We ran r²SCAN+U+rVV10 on FeThBr6 (space group C2/c) and found that its in-plane electron effective mass is 15 m0, its me* (DOS) is 14 m0, its effective density of states at the conduction band edge at 300 K is 1.3e+21 cm⁻³, its energy of the next same-spin conduction band above the lowest conduction band is 0.15 eV, its hole effective mass mp* is 16 m0 and its in-plane hole effective mass is 11 m0. We ran r²SCAN+rVV10 on FeC6N2H4Br2 (space group Pmc21, no. 26) and found that its in-plane electron effective mass is 2.8 m0, its me* (DOS) is 3.2 m0, its effective density of states at the conduction band edge at 300 K is 1.4e+20 cm⁻³, its energy of the next same-spin conduction band above the lowest conduction band is 0.00 eV, its hole effective mass mp* is 26 m0 and its in-plane hole effective mass is 37 m0. We ran r²SCAN+rVV10 on C17H11NdO11 (space group P-1, no. 2) and found that its in-plane electron effective mass is 12 m0, its me* (DOS) is 7.2 m0, its effective density of states at the conduction band edge at 300 K is 4.8e+20 cm⁻³, its energy separation between the two lowest conduction bands is 0.04 eV, its hole effective mass mp* is 9.8 m0 and its in-plane hole effective mass is 7.8 m0. We ran r²SCAN+rVV10 on ZnSb2F12 (space group P-1) and found that its in-plane electron effective mass is 0.65 m0, its me* (DOS) is 0.67 m0, its effective density of states at the conduction band edge at 300 K is 1.4e+19 cm⁻³, its energy separation between the two lowest conduction bands is 1.33 eV, its hole effective mass mp* is 11 m0 and its in-plane hole effective mass is 11 m0. We ran r²SCAN+rVV10 on C10H10AgF6N4PS (space group P21212, no. 18) and found that its in-plane electron effective mass is 4.8 m0, its me* (DOS) is 10 m0, its effective density of states at the conduction band edge at 300 K is 8.3e+20 cm⁻³, its energy separation between the two lowest conduction bands is 0.00 eV, its hole effective mass mp* is 13 m0 and its in-plane hole effective mass is 9.4 m0. We ran r²SCAN+rVV10 on PbC12N4H10Br2 (space group P-1, no. 2) and found that its in-plane electron effective mass is 2.6 m0, its me* (DOS) is 3.6 m0, its effective density of states at the conduction band edge at 300 K is 1.7e+20 cm⁻³, its energy separation between the two lowest conduction bands is 1.02 eV, its hole effective mass mp* is 3.0 m0 and its in-plane hole effective mass is 2.9 m0. We ran r²SCAN+rVV10 on AlSb2Te2BrCl4 (space group C2/c) and found that its in-plane electron effective mass is 0.15 m0, its me* (DOS) is 0.69 m0, its effective density of states at the conduction band edge at 300 K is 1.4e+19 cm⁻³, its energy separation between the two lowest conduction bands is 0.47 eV, its hole effective mass mp* is 0.85 m0 and its in-plane hole effective mass is 0.57 m0. When GaTeF (space group Pm, no. 6) is calculated with r²SCAN+rVV10, the in-plane electron effective mass is 0.26 m0, the me* (DOS) is 1.2 m0, the effective density of states at the conduction band edge at 300 K is 3.1e+19 cm⁻³, the energy separation between the two lowest conduction bands is 0.24 eV, the hole effective mass mp* is 0.53 m0 and the in-plane hole effective mass is 0.40 m0.